Computed values

Task: estimate the PBEsol result for Cs2TlVSe4 (I-42m) (at 2 GPa) (remark: without LO-TO splitting).
Answer: top zone-centre optical mode 388 cm⁻¹

Task: estimate the r2SCAN+D3(BJ) result for ZrWS4 (Cm).
Answer: ΔHf -1.21 eV/atom

Task: estimate the r2SCAN+SOC result for HfCu (Pmma).
Answer: average DOS within approximately ±0.2 eV of the Fermi level 1.307 states/eV per atom and average Fermi velocity 2.206 10⁵ m/s

Task: estimate the r2SCAN+D3(BJ) result for MgCdZn4S6 (P3m1).
Answer: calculated smallest direct gap 2.298 eV

Task: estimate the HISS result for BaCa3Ge8 (R32).
Answer: average volume per atom 24.6 Å³ per atom

Q: What does HSE06 give for RbNaTeBr4Cl2 (C2) (remark: without LO-TO splitting)?
A: The top zone-centre optical mode is 254 cm⁻¹.

Task: estimate the PBEsol result for Cu2CdSiSSe3 (Cm) (-1.6% uniaxial strain along [100]).
Answer: strain energy per atom 1.272 meV atom⁻¹ and tension-positive uniaxial stress -1.206 GPa

Q: What does PET-MAD-S 1.6 (machine-learned potential) give for Hg8S5Te3 (P3m1)?
A: The min. optical phonon freq. at Γ (imag. as negative) is 12.25 cm⁻¹.

Task: estimate the HISS result for MoZn2Al (P4/mmm) (+4.5% shear strain between [100] and [001]) (remark: without LO-TO splitting).
Answer: top zone-centre optical mode 344 cm⁻¹

Q: What does GFN1-xTB (tight binding) give for Ge2Si3C3 (P3m1)?
A: The average volume per atom is 14.0 Å³ per atom.

Task: estimate the r2SCAN+SOC result for MgHfAsP (P2/m).
Answer: average volume per atom 19.6 Å³ per atom

Task: estimate the r2SCAN result for TlAg2InCl6 (R-3) (remark: doubtful).
Answer: directional harmonic mean hole mass ⟨1/mh*⟩⁻¹ 2.502 m_0

Task: estimate the PBEsol result for MgHgS2 (R-3m).
Answer: ΔHf -0.77 eV/atom

Task: estimate the mBEEF result for MoPt2-type VPt2 (Immm) (+2% biaxial strain in the (001) plane).
Answer: average DOS within approximately ±0.2 eV of the Fermi level 0.684 states/eV per atom, average Fermi velocity 4.683 10⁵ m/s, strain energy per atom 17.88 meV atom⁻¹ and avg. in-plane stress (+ = tension) 9.467 GPa

Task: estimate the PET-OMAD-S (machine-learned potential) result for Si6CGe5 (C2).
Answer: average volume per atom 18.8 Å³ per atom

Q: What does LDA give for HfSi2GeS8 (Cmm2)?
A: The calculated band gap Eg is 0.00 eV.

Q: What does Stillinger-Weber (force field) give for Cd4ZnSTe4 (R3m) (remark: without LO-TO splitting)?
A: The top zone-centre optical mode is 337 cm⁻¹.

Task: estimate the r2SCAN result for CoRh3Fe2Ga2 (Fmmm).
Answer: total magnetic moment per atom 1.17 μB/atom

Task: estimate the HSE06 result for NiCo2Al3 (P4/mmm) (remark: without LO-TO splitting).
Answer: top zone-centre optical mode 416 cm⁻¹

Q: What does r2SCAN+D4 give for Al2TeSBr2 (P-1)?
A: The calculated band gap Eg is 3.26 eV.

Q: What does r2SCAN give for VSe (P63/mmc) (+2% uniaxial strain along [0001], other dimensions held) (remark: not the ground state)?
A: The min. optical phonon freq. at Γ (imag. as negative) is 144.0 cm⁻¹.

Task: estimate the r2SCAN result for TbOF (P4/nmm) (on the lattice of ErOF).
Answer: average DOS within approximately ±0.2 eV of the Fermi level 1.599 states/eV per atom, spin polarization ratio near the Fermi energy -99.96 % and maximum site-projected spin moment 5.893 μ_B

Task: estimate the HSE06 result for BiGaO3 (Cm).
Answer: shortest Ga nearest-neighbour distance 1.822 angstrom and longest Ga bond length in the first coordination shell 1.994 angstrom

Task: estimate the r2SCAN0 result for InAl2As2Sb (Pm).
Answer: calculated band gap Eg 1.79 eV